* praseodymium nickel boride (PrNiB2) in Amm2: MS-B86bl (remark: not the ground state) formation energy per atom -0.27 eV atom⁻¹
* Zn2N in Pnnm: LDA formation energy per atom -0.01 eV atom⁻¹
* Ta3NbW2Ag2 intermetallic in Pmm2: HSE06 (remark: doubtful: it includes the strain energy of another functional's geometry) formation energy per atom 0.21 eV atom⁻¹
* hafnium platinum silicide (HfPtSi) in F-43m: SCAN+rVV10 formation energy per atom -1.27 eV atom⁻¹